Task: estimate the HSE06 result for a substitutional Mg impurity at the Ga site in monoclinic Ga$_{2}$O$_{3}$ (charge 0, spin 1/2, on the Ga site with 6 O at a mean 2.00 Å, about C1 symmetry, nucleus: O with 2 Ga at 1.92 to 2.09 Å and 1 Mg at 2.15 Å, with the most spin).
Answer: isotropic ¹⁷O HFCC -52.1 MHz, oxygen-17 anisotropic hyperfine constant b, defined by A∥ = a + 2b -129 MHz, eQV_zz/h at the ¹⁷O nucleus -14.0 MHz, quadrupolar asymmetry parameter η$_{Q}$ 0.41, spin density integrated over the atom's Voronoi cell 0.876 electrons and spin-up minus spin-down s occupation in the atom's PAW sphere 0.013 electrons

Q: What does optB88-vdW//r2SCAN+rVV10 give for imidazole adsorbed on a-SiO$_{2}$ (4.1 OH/nm²) (1.45 nm² supercell) (remark: not checked against measurements; one patch of a glass that a learned potential made; the slab has a lower form)?
A: The E$_{ads}$ of the molecule (negative = bound) is -1.43 eV.

Task: estimate the r2SCAN ΔSCF on r2SCAN+rVV10 geometries result for a Mg atom (in C5H5Mg; bonded to 3 C, and to 3 O of the surface) of reacted MgCp2 (split into C5H5Mg (on O and Zn) and C5H5 (on In)) on bare amorphous InGaZnO4 (coverage 0.86 per nm²) (remark: not checked against measurements; one small patch, and a learned potential made the glass; other products may be lower).
Answer: core-level Mg 2p3/2 binding-energy shift (relative to Mg bonded to 10 C in gaseous MgCp2) -0.59 eV, initial-state part of the Mg 2p3/2 shift (relative to Mg bonded to 10 C in gaseous MgCp2) 0.46 eV and final-state (screening) part of the Mg 2p3/2 shift (relative to Mg bonded to 10 C in gaseous MgCp2) -1.05 eV

Task: estimate the r²SCAN result for N trapped at a vacancy of Si in TiSi in Pnma (N next to 5 Ti).
Answer: N vibrational energy ħω (lowest of three modes, frozen host lattice) 43 meV, energy quantum of the second-highest of the three localised nitrogen vibrations with the host held fixed 46 meV and highest vibrational mode energy ħω of N (host atoms fixed) 73 meV

Task: estimate the CCSD(T)//ωB97X-D3(BJ) result for the gas-phase dissociative electron attachment e⁻ + CH2FI → CH2I + F⁻ (remark: not checked against measurements).
Answer: thermodynamic threshold (T = 0 K) 1.22 eV

Task: estimate the r²SCAN result for a substitutional Se impurity at the O site in monoclinic HfO$_{2}$ (at the O site with 3 Hf neighbors (average distance 2.08 Å), spin moment 0 μB in the +2 charge state and 1 μB in the +1 charge state) (remark: it has rearranged away from the named sites; one charge is never the lowest (negative U); such barriers missed their lab check, and real ones can be far lower).
Answer: E$_{b}$ (Marcus), electron capture, q = +2 0.15 eV

Task: estimate the transition-state theory on CCSD(T)//PBE0-D3(BJ) result for the gas-phase reaction SiMe3(NHtBu) → SiMe3(NH2) + Me2C=CH2 (remark: not checked against measurements).
Answer: log10 of the high-pressure-limit rate constant in s⁻¹ at 200 °C -19.7, log10 of the high-pressure-limit rate constant in s⁻¹ at 300 °C -13.9 and log10 of the high-pressure-limit rate constant in s⁻¹ at 400 °C -9.9

Q: What does scalar-relativistic CCSD(T) give for an isolated pair of neutral Cl and Sr atoms (lowest electronic state found, head-on collision, by centre-of-mass energy) (remark: not checked against measurements)?
A: The minimum internuclear distance at a collision energy of 1000 eV is 0.537 Å and the minimum internuclear distance at a collision energy of 3000 eV is 0.3624 Å.

Q: What does HSE06+D3(BJ)//r2SCAN+rVV10 give for a single Al_ad on Si(111) with all top-layer Si atoms singly H-terminated (remark: the same calculation in r2SCAN+rVV10 missed its lab check on metal adatoms; the adatom is only metastable, as it can react with the surface; the program warned about an electronic state; D3's coefficients switch near this geometry)?
A: The E$_{ad}$, free-atom reference (negative for exothermic adsorption) is -1.005 eV.

Task: estimate the B2GP-PLYP-D3(BJ)//ωB97X-D3(BJ) result for gaseous AlHI (name: hydridoiodoaluminium) (remark: not checked against measurements).
Answer: VIE 7.89 eV, EA_vert 1.21 eV, adiabatic electron affinity 1.76 eV and negative-ion vertical detachment energy 2.12 eV

Q: What does r2SCAN+rVV10 give for wurtzite Al0.75Sc0.25N with Zn on 2.08% of the cation sites and Si on 2.08% of the cation sites (stress-free, one quasi-random Al34Sc12SiZnN48 cell, uniform polarization reversal through the layered hexagonal structure)?
A: The average displacement of the anions with respect to the cations is 1.104 Å and the Z* of an anion averaged over its travel is -3.00 e.

Q: What does r2SCAN+rVV10//rev-vdW-DF2 give for the reaction H2O* + Cl* → HCl* + OH* on Si-terminated tetragonal MoSi2(112) (remark: the same calculation in rev-vdW-DF2 missed its lab check; a lower minimum lies just before the saddle; the top lies below the separated reactants or products)?
A: The activation energy E$_{a}$ (reference: reactants adsorbed separately) is 0.33 eV.

Task: estimate the PBEsol + Boltzmann transport with a constant mean free path result for YAgSb2 in P4/nmm (r2SCAN structure) (remark: the same calculation in r2SCAN missed its lab check; a component's sign depends on the scattering that is assumed; may not be converged; so anisotropic that a polycrystal's value can lie far from the mean).
Answer: ordinary R$_{H}$ (B ∥ a, B → 0, 295 K) -1.25 ×10⁻¹⁰ m³/C, weak-field ordinary Hall constant at 295 K for a c-axis field (positive if hole-like) 1.65 ×10⁻¹⁰ m³/C and directionally averaged low-field Hall coefficient R$_{0}$ at T = 295 K -0.287 ×10⁻¹⁰ m³/C

Task: estimate the r2SCAN+rVV10 result for a surface Mo atom (bonded to 2 O and 10 Mo, and to O of the adsorbate; 1.1 Å below the adsorbate-free surface's top heavy atom) beside reacted N2O (split into N2 (on Mo) and O (on Mo)) on Mo(110) with one threefold-site O atom per two top-layer Mo atoms (2×1 periodicity) (adsorbed at a surface density of 0.89 × 10¹⁴ per cm²) (remark: other products may be lower).
Answer: smallest bond length d(Mo–O) 2.04 Å, longest Mo-O bond distance 2.06 Å, shortest Mo–Mo bond length 2.66 Å, Mo-Mo bond length (max) 3.18 Å and r(Mo_surf–O_ads) 2.04 Å

Q: What does harmonic transition-state theory on rev-vdW-DF2 give for the reaction RhCp(CO)2* → Rh(cyclo[CCHCHCHCH])(CO)2* + H* on Rh(111) precovered with 1.3 (Cp) per nm² (1.57 nm² cell) (remark: this method missed its lab check on clean surfaces' barriers; the barrier may be too high, as the path starts above the reactants' lowest state; may be too fast, as any rise to the separated fragments isn't counted)?
A: The log10 of the reactive sticking coefficient at 300 °C, neglecting site blocking by the layer is 0.0.

Q: What does r2SCAN+rVV10 give for a zero-bias junction of w-AlN(0001) with Ti-terminated TiN(111) on both sides (8 cation planes thick, rock-salt TiN strained to fit the film, abrupt single-domain model, at the interface that the polarization points toward) (remark: not checked against measurements; the film reconstructed here)?
A: The 2D density of Al(film)···Ti(electrode) close contacts is 36.0 per nm², the length of the shortest contact between aluminum in the film and titanium in the electrode is 2.88 Å and the mean interfacial bond length between film Al and electrode Ti is 2.89 Å.

Task: estimate the HSE06 result for a vacancy–F defect pair ($\mathrm{V_{Ga}}$–$\mathrm{F_{N}}$) in hexagonal GaN (charge 0, spin 1/2, about C1 symmetry, nucleus: Ga with 4 N at 1.92 to 1.95 Å, 1.92 Å from the atom with the most spin).
Answer: ⁶⁹Ga quadrupolar coupling constant C$_{Q}$ -10.5 MHz, quadrupolar asymmetry parameter η$_{Q}$ 0.76, spin density integrated over the atom's Voronoi cell -0.004 electrons, spin-up minus spin-down s occupation in the atom's PAW sphere -0.006 electrons, integrated p spin density inside the atomic PAW sphere -0.011 electrons and d-orbital spin population in the atom's PAW sphere 0.010 electrons

Q: What does r²SCAN give for a H–N defect pair ($\mathrm{H_{i}}$–$\mathrm{N_{O}}$) in B1 MgO (charge 0, C3v symmetry, atom: the defect's N, with 1 H and 6 Mg as neighbours)?
A: The on-site IFC along the stiffest principal axis (rest of the lattice fixed) is 52.6 eV/Å², the on-site force constant along the intermediate principal axis (all other atoms fixed) is 13.3 eV/Å² and the smallest eigenvalue of the on-site force-constant matrix with all other atoms held fixed is 13.3 eV/Å².

Q: What does scalar-relativistic LDA give for a pair of neutral Na and Cl atoms in vacuum (most stable electronic state found, E = 0 for the dissociated atoms) (remark: not checked against measurements)?
A: The pair interaction energy at an interatomic distance of 0.125 Å is 9562.9 eV, the pair interaction energy at an interatomic distance of 0.15 Å is 7034.3 eV, the pair interaction energy at an interatomic distance of 0.2 Å is 4119.8 eV, the pair interaction energy at an interatomic distance of 0.25 Å is 2586.3 eV, the pair interaction energy at an interatomic distance of 0.3 Å is 1724.7 eV and the pair interaction energy at an interatomic distance of 0.35 Å is 1215.0 eV.

Task: estimate the r²SCAN result for the F_O defect in a-In-Ga-Zn-O with a cation ratio of In:Ga:Zn = 2:1:3 (where the host O had bonds of 1.89 Å to Zn and 2.05 and 2.12 Å to In, Fermi level at the bottom of the conduction band, with respect to 1/2 F$_{2}$ and 1/2 O$_{2}$) (remark: a learned potential made the glass; not checked against measurements; one site in one model; in a larger cell the conduction band may take its electrons; includes a lasting rearrangement of the glass).
Answer: energy of formation for charge state -1 0.57 eV

Q: What does HSE06 on r2SCAN geometries give for a Zn atom (bonded to 5 O; 3.99 Å from the defect) at interstitial H (charge -1; as H on metal; nearest metals Zn at 1.8 Å, Zn at 1.9 Å, In at 2.1 Å, Zn at 2.9 Å and Zn at 3.0 Å) in amorphous In-Zn-O with In:Zn = 1:3 (remark: such values missed their lab check; a learned potential made the glass; usually not the lowest form at this charge)?
A: The ⁶⁷Zn NMR quadrupolar coupling parameter C_Q is -22.6 MHz.

Q: What does ωB97M-V/SMD//B3LYP-D4 give for the aqueous cleavage of the Si-O bond of SiF3-OSiH3 (a cluster model of SiO2) by HF2⁻ with NH4⁺ (3 further explicit waters, etchant at 1 mol/L, its parts already together, associative path) (remark: this method missed its lab check)?
A: The product-complex free energy at 25 °C, referenced to the free reactants is -41.7 kJ/mol.

Task: estimate the RPBE//rev-vdW-DF2 result for the bond scission of adsorbed NH$_{2}$N that gives NH$_{2}$* and N* on copper (111).
Answer: intrinsic activation energy of the surface step, from the adsorbed reactant 1.38 eV

Task: estimate the rev-vdW-DF2 result for the reaction cyclo[CH(SiCl3)CHCHCHCH]* → cyclo[CH(SiCl2)CHCHCHCH]* + Cl* on Si-terminated C49-TiSi2(021) (axes a < c < b) (remark: not checked against measurements).
Answer: reaction energy E$_{rxn}$, non-interacting separate adsorbates -0.82 eV